Relaxed structures from a DFT study of the reaction SiCl4 → SiCl3* + Cl* (dissociative adsorption) on bare Cu(111)

They can include metastable forms and reference structures, such as a clean host or a free molecule. Learned potentials proposed many of the starting structures, and made any amorphous part.

A slab (Cl4Cu64Si), relaxed in r2SCAN+rVV10 with the first 32 atoms held:
69
Lattice="10.07 0 0 -5.035 8.7209 0 0 0 25" pbc="T T F"
Cu 0 1.454 6
Cu 2.518 1.454 6
Cu 5.035 1.454 6
Cu 7.553 1.454 6
Cu -1.259 3.634 6
Cu 1.259 3.634 6
Cu 3.776 3.634 6
Cu 6.294 3.634 6
Cu -2.517 5.814 6
Cu 0 5.814 6
Cu 2.517 5.814 6
Cu 5.035 5.814 6
Cu -3.776 7.994 6
Cu -1.259 7.994 6
Cu 1.259 7.994 6
Cu 3.776 7.994 6
Cu 1.259 0.727 8.056
Cu 3.776 0.727 8.056
Cu 6.294 0.727 8.056
Cu 8.811 0.727 8.056
Cu 0 2.907 8.056
Cu 2.517 2.907 8.056
Cu 5.035 2.907 8.056
Cu 7.552 2.907 8.056
Cu -1.259 5.087 8.056
Cu 1.259 5.087 8.056
Cu 3.776 5.087 8.056
Cu 6.294 5.087 8.056
Cu -2.518 7.267 8.056
Cu 0 7.267 8.056
Cu 2.518 7.267 8.056
Cu 5.035 7.267 8.056
Cu 2.51 0.003 10.099
Cu 5.027 0.004 10.102
Cu 7.546 0.003 10.1
Cu 10.062 0.005 10.102
Cu 1.25 2.185 10.099
Cu 3.768 2.185 10.108
Cu 6.285 2.185 10.108
Cu 8.804 2.184 10.1
Cu -0.007 4.366 10.097
Cu 2.509 4.365 10.102
Cu 5.027 4.365 10.107
Cu 7.544 4.365 10.102
Cu -1.265 6.544 10.097
Cu 1.251 6.544 10.097
Cu 3.768 6.546 10.1
Cu 6.286 6.546 10.099
Cu -0.009 1.458 12.143
Cu 2.503 1.455 12.134
Cu 5.026 1.454 12.144
Cu 7.549 1.455 12.135
Cu -1.263 3.639 12.136
Cu 1.245 3.639 12.134
Cu 3.764 3.641 12.145
Cu 6.288 3.641 12.144
Cu -2.524 5.823 12.133
Cu -0.009 5.819 12.14
Cu 2.507 5.824 12.134
Cu 5.026 5.825 12.132
Cu -3.786 7.999 12.142
Cu -1.271 7.994 12.132
Cu 1.253 7.994 12.133
Cu 3.768 7.999 12.141
Cl 5.027 0.988 15.341
Cl 3.356 3.842 15.353
Cl 6.663 3.863 15.364
Si 5.013 2.894 16.031
Cl 5.007 2.882 18.051

A slab (Cl4Cu64Si), relaxed in r2SCAN+rVV10 with the first 32 atoms held:
69
Lattice="10.07 0 0 -5.035 8.7209 0 0 0 25" pbc="T T F"
Cu 0 1.454 6
Cu 2.518 1.454 6
Cu 5.035 1.454 6
Cu 7.553 1.454 6
Cu -1.259 3.634 6
Cu 1.259 3.634 6
Cu 3.776 3.634 6
Cu 6.294 3.634 6
Cu -2.517 5.814 6
Cu 0 5.814 6
Cu 2.517 5.814 6
Cu 5.035 5.814 6
Cu -3.776 7.994 6
Cu -1.259 7.994 6
Cu 1.259 7.994 6
Cu 3.776 7.994 6
Cu 1.259 0.727 8.056
Cu 3.776 0.727 8.056
Cu 6.294 0.727 8.056
Cu 8.811 0.727 8.056
Cu 0 2.907 8.056
Cu 2.517 2.907 8.056
Cu 5.035 2.907 8.056
Cu 7.552 2.907 8.056
Cu -1.259 5.087 8.056
Cu 1.259 5.087 8.056
Cu 3.776 5.087 8.056
Cu 6.294 5.087 8.056
Cu -2.518 7.267 8.056
Cu 0 7.267 8.056
Cu 2.518 7.267 8.056
Cu 5.035 7.267 8.056
Cu 2.51 0.006 10.099
Cu 5.028 0.004 10.096
Cu 7.544 0.004 10.096
Cu 10.061 0.006 10.099
Cu 1.251 2.185 10.101
Cu 3.768 2.184 10.099
Cu 6.286 2.184 10.1
Cu 8.803 2.184 10.098
Cu -0.007 4.366 10.099
Cu 2.509 4.366 10.099
Cu 5.027 4.366 10.106
Cu 7.544 4.366 10.105
Cu -1.267 6.546 10.101
Cu 1.251 6.547 10.096
Cu 3.768 6.546 10.102
Cu 6.286 6.546 10.106
Cu -0.01 1.461 12.138
Cu 2.508 1.461 12.14
Cu 5.022 1.455 12.131
Cu 7.545 1.455 12.131
Cu -1.264 3.637 12.131
Cu 1.249 3.64 12.14
Cu 3.761 3.637 12.132
Cu 6.283 3.636 12.139
Cu -2.526 5.822 12.143
Cu -0.005 5.82 12.132
Cu 2.503 5.821 12.133
Cu 5.021 5.822 12.143
Cu -3.787 8.007 12.133
Cu -1.268 8.004 12.133
Cu 1.248 8 12.138
Cu 3.764 8.004 12.133
Cl 6.279 3.079 15.346
Cl -2.138 5.943 15.338
Cl 4.623 5.94 15.361
Si 6.283 4.987 16.027
Cl 6.298 4.985 18.047

A slab (Cl4Cu64Si), relaxed in r2SCAN+rVV10 with the first 32 atoms held:
69
Lattice="10.07 0 0 -5.035 8.7209 0 0 0 25" pbc="T T F"
Cu 0 1.454 6
Cu 2.518 1.454 6
Cu 5.035 1.454 6
Cu 7.552 1.454 6
Cu -1.259 3.634 6
Cu 1.259 3.634 6
Cu 3.776 3.634 6
Cu 6.294 3.634 6
Cu -2.518 5.814 6
Cu 0 5.814 6
Cu 2.518 5.814 6
Cu 5.035 5.814 6
Cu -3.776 7.994 6
Cu -1.259 7.994 6
Cu 1.259 7.994 6
Cu 3.776 7.994 6
Cu 1.259 0.727 8.056
Cu 3.776 0.727 8.056
Cu 6.294 0.727 8.056
Cu 8.811 0.727 8.056
Cu 0 2.907 8.056
Cu 2.518 2.907 8.056
Cu 5.035 2.907 8.056
Cu 7.552 2.907 8.056
Cu -1.259 5.087 8.056
Cu 1.259 5.087 8.056
Cu 3.776 5.087 8.056
Cu 6.294 5.087 8.056
Cu -2.518 7.267 8.056
Cu 0 7.267 8.056
Cu 2.518 7.267 8.056
Cu 5.035 7.267 8.056
Cu 2.509 0.005 10.096
Cu 5.028 0.003 10.093
Cu 7.544 0.003 10.096
Cu 10.06 0.004 10.093
Cu 1.251 2.184 10.096
Cu 3.768 2.184 10.097
Cu 6.285 2.185 10.099
Cu 8.802 2.185 10.098
Cu -0.008 4.364 10.098
Cu 2.509 4.367 10.094
Cu 5.027 4.364 10.099
Cu 7.544 4.365 10.106
Cu -1.267 6.546 10.097
Cu 1.252 6.546 10.096
Cu 3.767 6.546 10.096
Cu 6.286 6.546 10.097
Cu -0.007 1.455 12.127
Cu 2.508 1.458 12.139
Cu 5.022 1.454 12.128
Cu 7.543 1.453 12.128
Cu -1.265 3.636 12.139
Cu 1.254 3.638 12.127
Cu 3.762 3.638 12.128
Cu 6.281 3.636 12.139
Cu -2.528 5.824 12.136
Cu -0.005 5.822 12.127
Cu 2.508 5.819 12.134
Cu 5.021 5.823 12.125
Cu -3.789 8.003 12.127
Cu -1.267 8.004 12.126
Cu 1.248 8 12.134
Cu 3.766 8 12.133
Cl -0.856 3.416 15.297
Cl 5.911 3.431 15.298
Cl -2.494 6.29 15.325
Si -2.503 4.375 15.985
Cl -2.501 4.355 18.005

A slab (Cl4Cu64Si), relaxed in r2SCAN+rVV10 with the first 32 atoms held:
69
Lattice="10.07 0 0 -5.035 8.7209 0 0 0 25" pbc="T T F"
Cu 0 1.454 6
Cu 2.518 1.454 6
Cu 5.035 1.454 6
Cu 7.553 1.454 6
Cu -1.259 3.634 6
Cu 1.259 3.634 6
Cu 3.776 3.634 6
Cu 6.294 3.634 6
Cu -2.517 5.814 6
Cu 0 5.814 6
Cu 2.517 5.814 6
Cu 5.035 5.814 6
Cu -3.776 7.994 6
Cu -1.259 7.994 6
Cu 1.259 7.994 6
Cu 3.776 7.994 6
Cu 1.259 0.727 8.056
Cu 3.776 0.727 8.056
Cu 6.294 0.727 8.056
Cu 8.811 0.727 8.056
Cu 0 2.907 8.056
Cu 2.517 2.907 8.056
Cu 5.035 2.907 8.056
Cu 7.552 2.907 8.056
Cu -1.259 5.087 8.056
Cu 1.259 5.087 8.056
Cu 3.776 5.087 8.056
Cu 6.294 5.087 8.056
Cu -2.518 7.267 8.056
Cu 0 7.267 8.056
Cu 2.518 7.267 8.056
Cu 5.035 7.267 8.056
Cu 2.512 0.006 10.089
Cu 5.027 0.008 10.089
Cu 7.549 0.005 10.101
Cu 10.057 0.007 10.111
Cu 1.241 2.177 10.126
Cu 3.77 2.196 10.085
Cu 6.295 2.184 10.132
Cu 8.805 2.176 10.111
Cu -0.004 4.364 10.088
Cu 2.524 4.357 10.086
Cu 5.035 4.368 10.096
Cu 7.533 4.358 10.11
Cu -1.265 6.544 10.091
Cu 1.255 6.541 10.09
Cu 6.275 6.537 10.11
Cu 3.775 6.55 10.134
Cu 5.003 1.435 12.118
Cu 2.526 1.455 12.126
Cu 3.77 3.638 12.131
Cu -1.254 3.672 12.101
Cu 1.256 3.654 12.124
Cu -2.512 5.827 12.127
Cu -0.012 5.819 12.133
Cu 2.478 5.809 12.118
Cu -3.749 7.993 12.105
Cu -1.269 7.995 12.134
Cu 1.216 7.979 12.102
Cu 0.041 1.487 12.184
Cu 7.51 1.466 12.162
Cu 6.294 3.645 12.187
Cu 5.037 5.822 12.188
Cu 3.758 7.965 12.164
Cl 8.828 0.746 13.996
Si 4.398 3.988 14.264
Cl 6.242 3.179 14.903
Cl 4.592 5.993 14.902
Cl 3.022 3.179 15.577

A slab (Cl4Cu64Si), relaxed in r2SCAN+rVV10 with the first 32 atoms held:
69
Lattice="10.07 0 0 -5.035 8.7209 0 0 0 25" pbc="T T F"
Cu 0 1.454 6
Cu 2.518 1.454 6
Cu 5.035 1.454 6
Cu 7.553 1.454 6
Cu -1.259 3.634 6
Cu 1.259 3.634 6
Cu 3.776 3.634 6
Cu 6.294 3.634 6
Cu -2.517 5.814 6
Cu 0 5.814 6
Cu 2.517 5.814 6
Cu 5.035 5.814 6
Cu -3.776 7.994 6
Cu -1.259 7.994 6
Cu 1.259 7.994 6
Cu 3.776 7.994 6
Cu 1.259 0.727 8.056
Cu 3.776 0.727 8.056
Cu 6.294 0.727 8.056
Cu 8.811 0.727 8.056
Cu 0 2.907 8.056
Cu 2.517 2.907 8.056
Cu 5.035 2.907 8.056
Cu 7.552 2.907 8.056
Cu -1.259 5.087 8.056
Cu 1.259 5.087 8.056
Cu 3.776 5.087 8.056
Cu 6.294 5.087 8.056
Cu -2.518 7.267 8.056
Cu 0 7.267 8.056
Cu 2.518 7.267 8.056
Cu 5.035 7.267 8.056
Cu -0.003 0.003 10.093
Cu 2.511 0.018 10.104
Cu 5.027 0.003 10.093
Cu 7.547 0.02 10.12
Cu 1.251 2.192 10.093
Cu 3.772 2.19 10.094
Cu 6.294 2.188 10.114
Cu 8.8 2.188 10.113
Cu -0.01 4.349 10.133
Cu 5.035 4.349 10.132
Cu 2.511 4.353 10.121
Cu 7.546 4.362 10.099
Cu -1.263 6.544 10.088
Cu 1.256 6.541 10.083
Cu 3.768 6.541 10.082
Cu 6.286 6.545 10.089
Cu 0.006 1.421 12.1
Cu 5.012 1.422 12.101
Cu 2.509 1.454 12.147
Cu -0.004 5.842 12.115
Cu 2.511 5.832 12.118
Cu 5.022 5.84 12.119
Cu -2.526 5.857 12.103
Cu -3.787 7.992 12.139
Cu -1.264 7.993 12.136
Cu 1.246 7.979 12.126
Cu 3.774 7.978 12.127
Cu 7.545 1.396 12.183
Cu 1.253 3.646 12.192
Cu 3.768 3.646 12.189
Cu -1.241 3.667 12.159
Cu 6.259 3.667 12.162
Cl 7.547 2.895 13.981
Si 2.486 2.208 14.27
Cl 4.14 3.342 14.919
Cl 0.893 3.464 14.871
Cl 2.399 0.639 15.611

A slab (Cl4Cu64Si), relaxed in r2SCAN+rVV10 with the first 32 atoms held:
69
Lattice="10.07 0 0 -5.035 8.7209 0 0 0 25" pbc="T T F"
Cu 0 1.454 6
Cu 2.518 1.454 6
Cu 5.035 1.454 6
Cu 7.553 1.454 6
Cu -1.259 3.634 6
Cu 1.259 3.634 6
Cu 3.776 3.634 6
Cu 6.294 3.634 6
Cu -2.517 5.814 6
Cu 0 5.814 6
Cu 2.517 5.814 6
Cu 5.035 5.814 6
Cu -3.776 7.994 6
Cu -1.259 7.994 6
Cu 1.259 7.994 6
Cu 3.776 7.994 6
Cu 1.259 0.727 8.056
Cu 3.776 0.727 8.056
Cu 6.294 0.727 8.056
Cu 8.811 0.727 8.056
Cu 0 2.907 8.056
Cu 2.517 2.907 8.056
Cu 5.035 2.907 8.056
Cu 7.552 2.907 8.056
Cu -1.259 5.087 8.056
Cu 1.259 5.087 8.056
Cu 3.776 5.087 8.056
Cu 6.294 5.087 8.056
Cu -2.518 7.267 8.056
Cu 0 7.267 8.056
Cu 2.518 7.267 8.056
Cu 5.035 7.267 8.056
Cu 2.507 0.002 10.093
Cu 5.03 0.021 10.107
Cu 7.556 0.01 10.133
Cu 1.255 2.183 10.084
Cu 3.784 2.184 10.123
Cu 6.287 2.183 10.114
Cu 8.795 2.179 10.109
Cu -0.006 4.364 10.087
Cu 2.521 4.364 10.095
Cu 5.037 4.357 10.111
Cu 7.53 4.36 10.12
Cu -1.267 6.544 10.091
Cu 1.255 6.544 10.089
Cu 6.287 6.544 10.086
Cu 3.769 6.553 10.088
Cu 5.021 8.71 10.119
Cu 0.014 1.467 12.119
Cu 2.497 1.455 12.126
Cu 1.244 3.635 12.122
Cu 3.736 3.646 12.143
Cu -1.233 3.658 12.115
Cu -2.509 5.832 12.135
Cu -0.008 5.818 12.127
Cu 2.494 5.814 12.113
Cu 5.034 5.828 12.103
Cu -3.765 8.006 12.129
Cu -1.274 7.991 12.123
Cu 1.235 7.966 12.105
Cu 4.995 1.436 12.188
Cu 7.585 1.455 12.165
Cu 6.294 3.671 12.187
Cu 3.774 7.999 12.206
Cl 6.314 2.143 14.012
Si 4.689 6.021 14.294
Cl 3.712 7.828 14.85
Cl 3.468 4.553 15.144
Cl 6.4 6.03 15.458

A slab (Cl4Cu64Si), relaxed in r2SCAN+rVV10 with the first 32 atoms held:
69
Lattice="10.07 0 0 -5.035 8.7209 0 0 0 25" pbc="T T F"
Cu 0 1.454 6
Cu 2.518 1.454 6
Cu 5.035 1.454 6
Cu 7.552 1.454 6
Cu -1.259 3.634 6
Cu 1.259 3.634 6
Cu 3.776 3.634 6
Cu 6.294 3.634 6
Cu -2.518 5.814 6
Cu 0 5.814 6
Cu 2.518 5.814 6
Cu 5.035 5.814 6
Cu -3.776 7.994 6
Cu -1.259 7.994 6
Cu 1.259 7.994 6
Cu 3.776 7.994 6
Cu 1.259 0.727 8.056
Cu 3.776 0.727 8.056
Cu 6.294 0.727 8.056
Cu 8.811 0.727 8.056
Cu 0 2.907 8.056
Cu 2.518 2.907 8.056
Cu 5.035 2.907 8.056
Cu 7.552 2.907 8.056
Cu -1.259 5.087 8.056
Cu 1.259 5.087 8.056
Cu 3.776 5.087 8.056
Cu 6.294 5.087 8.056
Cu -2.518 7.267 8.056
Cu 0 7.267 8.056
Cu 2.518 7.267 8.056
Cu 5.035 7.267 8.056
Cu 2.517 -0.001 10.093
Cu 7.542 0 10.084
Cu 1.251 2.186 10.095
Cu 3.772 2.181 10.085
Cu 6.288 2.204 10.117
Cu 8.803 2.185 10.097
Cu -2.524 4.371 10.122
Cu -0.01 4.364 10.08
Cu 2.504 4.379 10.109
Cu 5.037 4.369 10.108
Cu -1.276 6.534 10.114
Cu 1.261 6.544 10.086
Cu 3.774 6.53 10.137
Cu 6.289 6.538 10.104
Cu -0.005 8.714 10.088
Cu 5.028 8.72 10.084
Cu -0.007 1.449 12.126
Cu 5.019 1.444 12.118
Cu 7.548 1.442 12.125
Cu 2.509 1.456 12.128
Cu -1.245 3.609 12.126
Cu 1.249 3.619 12.122
Cu 3.748 3.609 12.095
Cu 0.003 5.819 12.1
Cu -3.785 8.034 12.103
Cu -1.265 8.018 12.133
Cu 1.251 8.014 12.116
Cu 3.765 8.024 12.115
Cu 6.285 3.581 12.184
Cu -2.491 5.844 12.181
Cu 2.506 5.819 12.2
Cu 4.998 5.847 12.161
Cl 6.251 5.093 13.994
Si 0.381 5.692 14.291
Cl 2.429 5.761 14.86
Cl -0.291 3.938 15.196
Cl -0.467 7.226 15.399
